Simulation summary

compound & space group & system & method & remark & result \\
\hline
NbPt4S4Se6 & P3m1 & - & GFN1-xTB (tight binding) & - & near-Fermi-level density of states (DOS, window half-width ≈ 0.4 eV) 0.448 states/eV per atom \\
Bi$_{2}$Sb$_{4}$SeTe$_{8}$ & P3m1, trigonal & shear strain of +2.25% between the [1$\bar{1}$00] and [11$\bar{2}$0] directions & HSE06+D3 & - & calculated electronic band gap 0.45 eV \\
Tl$_{2}$SrP$_{2}$ & P6$_{3}$/mmc, hexagonal & - & PBEsol+D3(BJ) & - & formation enthalpy -0.38 eV/atom \\
BiAs$_{7}$S$_{12}$ & Pm, monoclinic & - & r²SCAN+D3(BJ) & - & volume per atom 22.4 Å^3/atom \\
CsHAs$_{2}$MoO$_{9}$ & P2$_{1}$/c, monoclinic & - & r2SCAN meta-GGA & doubtful: two programs disagree under PBEsol & calculated electronic band gap 3.57 eV \\
BaSbAs2 & C2/m & at 2 GPa & HSE06 hybrid DFT & - & calculated electronic band gap 0.00 eV \\
Cu$_{8}$V & I4/mmm, tetragonal & +1.5% [001] uniaxial strain & DFT (PBEsol) & not the ground state & net magnetic moment μ 0.26 μB per atom \\
thiourea (CH$_{4}$N$_{2}$S) & Pnma, orthorhombic & under an applied pressure of 2 GPa & DD-r²SCANH & - & calculated minimum direct band gap 5.777 eV \\
Na2ScSbSe4 & P2/m & - & DFT (PBEsol) & doubtful & average high-frequency dielectric constant 9.582; direction-averaged n(0) 3.095 \\
In$_{2}$ZnGeO$_{6}$ & R3, rhombohedral & -2.4% [0001] uniaxial strain & HSE06 hybrid DFT & - & calculated electronic band gap 3.29 eV \\
Al$_{5}$Sb$_{3}$Se$_{3}$ & Pmm2, orthorhombic & +2.4% [010] uniaxial strain & RS-DDH & - & calculated minimum direct band gap 1.491 eV \\
MnFe2CoNi2 & Pmmm & on the lattice of MnFe2PtNi2 & PBEsol+DMFT & - & calculated electronic band gap 0.00 eV \\